Calculated properties

Ta₂Pt₄Ni₃, (001) thin film, thickness ≈ 8 Å, indices referred to the ordered cell
functional: PBEsol+SOC
near-Fermi-level density of states (DOS, window half-width ≈ 0.2 eV): 0.940 states/eV per atom

Cu₂Al₃ (space group P3̄m1), vanadium dopant on an aluminum site (11-fold site), 1 in every 18 substituted
functional: HSE06
near-Fermi-level density of states (DOS, window half-width ≈ 0.4 eV): 0.237 states/eV per atom
spin polarization around the Fermi energy: 1.85 %
total spin moment ms of the cell: 3.716 Bohr magnetons
maximum site-projected spin moment: 2.806 Bohr magnetons

Li₅AlS₄ (space group P2₁/m), neutral vacancy on the sulfur sublattice (site 2 of 3), supercell size: 40 atoms
functional: r2SCAN
mean radial shift ⟨Δr⟩ of the defect's first neighbours (negative if inward): -0.009 Å
maximum host-atom displacement: 0.467 Å

CsRbLi₂Br₄ (space group Imm2)
functional: PBEsol
formation energy from the elements: -1.77 eV per atom

GaAlBN₃ (space group Cc), neutral vacancy on the aluminum sublattice, supercell size: 36 atoms
functional: PBEsol
total spin moment ms of the cell: 2.942 Bohr magnetons
maximum site-projected spin moment: 0.449 Bohr magnetons

Mo₃Cu₄Al₄ (space group Cm)
functional: OFR2
near-Fermi-level density of states (DOS, window half-width ≈ 0.4 eV): 0.517 states/eV per atom

Hf₂S₂SeTe (space group P1)
functional: LDA
near-Fermi-level density of states (DOS, window half-width ≈ 0.4 eV): 0.177 states/eV per atom

VIr₃ (space group Pm3̄m), arsenic dopant on an iridium site, As doping level: 16.7%
functional: LAK
near-Fermi-level density of states (DOS, window half-width ≈ 0.4 eV): 0.585 states/eV per atom
spin polarization around the Fermi energy: 43.64 %
total spin moment ms of the cell: 1.951 Bohr magnetons
maximum site-projected spin moment: 1.059 Bohr magnetons

KAsF6 (space group C2/m), (010) surface, 3.8 Å film
functional: r²SCAN+D4
valence band maximum below the vacuum level: 9.92 eV

ZrNb₂C₃ (010) surface (space group Immm), 6.8 Å thick
functional: HSE12s+SOC
remark: doubtful
WF: 3.32 eV

Co₂NiCuAl₄ (space group Amm2), neutral vacancy on the copper sublattice, supercell size: 32 atoms
functional: LDA
near-Fermi-level density of states (DOS, window half-width ≈ 0.4 eV): 0.499 states/eV per atom

HfSnSSe₃ (space group P3m1), neutral antisite sulfur on the selenium sublattice (site 1 of 6), supercell size: 36 atoms
functional: r²SCAN+D3(BJ)
mean radial shift ⟨Δr⟩ of the defect's first neighbours (negative if inward): -0.035 Å
maximum host-atom displacement: 0.036 Å